Computed values

Ir(CH2CHCH2)(CO)3 on the (211) surface of iridium precovered with 2.2 CH2CHCH2 species per nm², 1.82 nm² cell by optB88-vdW//rev-vdW-DF2 (remark: the same calculation in rev-vdW-DF2 missed its lab check on clean surfaces; it may split as it lands) -> binding energy to the surface (negative if bound) -3.40 eV
B2H6 adsorption on Si(100)-2×1 with a single F on each atom of every dimer, coverage 0.85 per nm², intact by rev-vdW-DF2//r2SCAN+rVV10 (remark: not checked against measurements) -> ΔE_ads (negative means binding) -0.21 eV
ZrCp(NMe2)3 adsorbed on α-cristobalite SiO2(101) with 4.9 F per nm², coverage 0.61 per nm², intact by HSE06-D3//r2SCAN+rVV10 (remark: not checked against measurements; at best metastable, as a reacted form is lower in r2SCAN+rVV10) -> ΔE_ads (negative means binding) -0.68 eV
Cu(Me-amd) adsorbed on Al-terminated θ-CuAl2(001) precovered with 6.2 C2H5 per nm², 1.46 nm² cell, Me-amd: N,N'-dimethylacetamidinate by rev-vdW-DF2 (remark: this method missed its lab check on clean surfaces; the surface itself rearranges; the layer rearranges into a higher form than its reference, and a lower one may exist; the layer has a lower arrangement that the search missed) -> binding energy to the surface (negative if bound) -2.52 eV
Ru(Me-amd)2(CO)2 adsorbed on Ru(10-15) precovered with 23.6 B per nm², 1.69 nm² cell, Me-amd: N,N'-dimethylacetamidinate by rev-vdW-DF2 (remark: this method missed its lab check on clean surfaces; the search may have missed a lower arrangement of the layer) -> binding energy to the surface (negative if bound) -3.52 eV
CH3CH2CH3 on Al-terminated NiAl(100) by rev-vdW-DF2 (remark: this method missed its lab check) -> binding energy to the surface (negative if bound) -0.27 eV, formation energy (reference species: CH4(g), H2(g)) 1.06 eV
HBr adsorbed on Mo(321) precovered with 7.2 Br per nm², 1.11 nm² cell by r2SCAN+rVV10//rev-vdW-DF2 (remark: the same calculation in rev-vdW-DF2 missed its lab check on clean surfaces) -> binding energy to the surface (negative if bound) -0.42 eV, E_ads − E_ads(clean surface), positive if weaker 0.27 eV
BCl3 adsorbed on AlN(10-10) with one NH2 on each top Al and one H on each top N, coverage 1.08 per nm², intact by r2SCAN+rVV10 (remark: not checked against measurements) -> ΔE_ads (negative means binding) -1.74 eV
Si2Cl6 adsorbed on Si-terminated NbSi2(10-12) precovered with 6.5 CH3 per nm², 1.53 nm² cell by optB88-vdW//rev-vdW-DF2 (remark: the same calculation in rev-vdW-DF2 missed its lab check on clean surfaces; the surface itself rearranges; may include a further rebuilding of the surface) -> binding energy to the surface (negative if bound) -0.70 eV, E_ads − E_ads(clean surface), positive if weaker -0.02 eV
SiH3/m-ZrO2(-111) (clean surface), coverage 0.75 per nm², intact by r2SCAN+rVV10 (remark: not checked against measurements) -> ΔE_ads (negative means binding) -1.75 eV
octafluorocyclobutane adsorbed on bare Pd(111), coverage 0.95 per nm², intact by rev-vdW-DF2 (remark: the same calculation in r2SCAN+rVV10 missed its lab check) -> ΔE_ads (negative means binding) -0.29 eV
RuCp2 on bare GaSb(110), coverage 0.63 per nm², intact by RPBE-D3//r2SCAN+rVV10 (remark: the same calculation in r2SCAN+rVV10 missed its lab check) -> ΔE_ads (negative means binding) -0.51 eV